Simulation summary

At the DFT (PBEsol) level, RuCoIrNiSi8 (P2/m) shows a volume per atom of 13.9 Å^3/atom. At the DFT-LDA level, a sheet of NbWS4 shows a lattice parameter a of 3.209 Å, a lattice parameter b of 5.573 Å and a thickness t measured between outermost atomic centres of 3.106 Å.